DFT results

- Ti5Au6Zn [Immm]: DFT (r2SCAN) μ0M 0.32 T, spin polarization ratio at the Fermi level 29 %
- Tm2CBrCl [P3m1]: r2SCAN+rVV10 shifted to the HSE06 gap refractive index at 589 nm (E ⊥ c) 2.72, refractive index along the c axis at 589 nm 2.64
- La4RhSn [C2/c]: DFT (r2SCAN) lightness in the CIE L*a*b* color space 78, CIELAB red-green coordinate a* 1, b* value 4, CIE 1976 a,b chroma 4
- NaZn4As3 [R-3m]: r2SCAN shifted to the HSE06 gap computed absorption onset relative to the band gap 0.81 eV, E_onset (direct absorption, α = 10/μm) 1.92 eV, direct absorption coefficient at 589 nm 22 per μm, photovoltaic efficiency limit of a 0.5 μm film from direct optical transitions 15.8 %
- Ca2BiMnO6 [C2/m]: r2SCAN+U shifted to the HSE06 gap long-wavelength index of refraction 2.29, optical permittivity ε_opt 5.24, index of refraction n for 589 nm light 2.53, static electronic birefringence 0.214, birefringence Δn at 589 nm 0.437, E_onset (direct absorption, α = 1/μm) 2.43 eV
- CaIrPN [P4/nmm]: DFT (r2SCAN) density of states at the Fermi level with spin-orbit coupling 0.16 per eV per atom, atomisation energy per atom including spin-orbit effects 5.30 eV per atom
- Sr3HfV2O9 [C2]: r2SCAN+U second-order elastic constant C46 7.7 GPa
- C13H14F3NO3 [P2_1]: r2SCAN+rVV10 number of electrons in occupied 2p states per C atom 2.6, C 2p-band center vs. VBM (occupied states) -4.75 eV, number of electrons in occupied 1s states per H atom 0.7, H 1s-band center vs. VBM (occupied states) -5.32 eV, number of electrons in occupied 2p states per O atom 4.6, O 2p-band center vs. VBM (occupied states) -4.47 eV
- CsK2Sr2Cl7 [C2/m]: r2SCAN+rVV10 effective mass of electrons at an angle of 7° to the crystallographic a axis 0.46 m_0, conduction-band effective mass along b 0.48 m_0, effective mass of electrons at an angle of 7° to the normal of the ab plane 0.50 m_0
- Au3Ge [Pmm2]: DFT (r2SCAN) Au 5d contribution to N(EF) in states per eV per Au atom 0.10, Ge 4s contribution to N(EF) in states per eV per Ge atom 0.081, Ge 4p contribution to N(EF) in states per eV per Ge atom 0.47
- LiSrAuS2 [P2/c]: r2SCAN + SOC spin splitting of the valence band 0.00 meV, spin-splitting coefficient αVB 0.00 eV Å, conduction-band spin splitting 0.00 meV, conduction-band spin-splitting coefficient α 0.00 eV Å
- SmCoGe [Pnma]: DFT (r2SCAN) electric field gradient Vzz at Co 4.37 ×10²¹ V/m², EFG asymmetry parameter η at the Co site 0.45, absolute value of eQV_zz/h at the cobalt nucleus 44.4 MHz, position of the highest-frequency peak in the cobalt NQR spectrum 9.31 MHz, electric field gradient Vzz at Ge 2.82 ×10²¹ V/m², EFG asymmetry parameter η at the Ge site 0.53
- C42H22N8O2 [C2]: r2SCAN+rVV10 shifted to the HSE06 gap refractive index n along [010] at λ = 589 nm 1.63, n (λ = 589 nm, E nearly ⊥ bc) 2.00, n(589 nm) at 5° from c 2.20
- Bi3AsTe3 [P2_1/m]: hybrid DFT (HSE06) computed E_gap 0.4 eV
- La8CoRh2 [C2/m]: DFT (r2SCAN) La 5d contribution to N(EF) in states per eV per La atom 0.92, La 4f contribution to N(EF) in states per eV per La atom 0.082, Co 3d contribution to N(EF) in states per eV per Co atom 0.22, Rh 4d contribution to N(EF) in states per eV per Rh atom 0.20
- Na2AgPSe4 [I-4]: r2SCAN + SOC spin splitting of the valence band 9 meV, spin-splitting coefficient αVB 0.25 eV Å, conduction-band spin splitting 3 meV, conduction-band spin-splitting coefficient α 0.08 eV Å
- La3SbTe2 [Immm]: r2SCAN+rVV10 computed fundamental gap including spin–orbit effects 0.00 eV
- Na3Sc(BO3)2 [P2_1/c]: DFT (r2SCAN) absolute value of eQV_zz/h at the boron nucleus 2.63 MHz, position of the highest-frequency peak in the boron NQR spectrum 1.31 MHz
- K4BeBi2 [R-3m]: r2SCAN+rVV10 shifted to the HSE06 gap long-wavelength index of refraction 2.41, optical permittivity ε_opt 5.82, index of refraction n for 589 nm light 3.08, static electronic birefringence 0.483, birefringence Δn at 589 nm 1.159, E_onset (direct absorption, α = 1/μm) 1.82 eV
- AgBi2SbS6 [R3]: r2SCAN+rVV10 average net Bader charge per Ag atom 0.44 e, average net Bader charge per Bi atom 1.40 e, average net Bader charge per Sb atom 1.71 e, average net Bader charge per S atom -0.82 e
- K2Tl2MnCl6 [C2/m]: r2SCAN+U+rVV10 shortest Mn–Cl bond length 2.56 Å, shortest K–Cl bond length 3.06 Å, shortest Tl–Cl bond length 3.09 Å
- ThNiSnH2 [P6_3/mmc]: DFT (r2SCAN) shortest Ni–H bond length 1.60 Å, shortest Ni–Sn bond length 2.53 Å, shortest Th–H bond length 2.58 Å
- Hf3Co4P4 [Immm]: DFT (r2SCAN) ħω_p 1.76 eV, Fermi velocity vF (rms) 2.62 ×10⁵ m/s, bulk resistivity × electron mean free path 46.5 ×10⁻¹⁶ Ω m², ωp,min 1.23 eV, maximum Drude plasma frequency 2.13 eV, best-axis ρλ 32.7 ×10⁻¹⁶ Ω m²
- Ca4SbAs2 [I-42d]: hybrid DFT (HSE06) computed E_gap 0.0 eV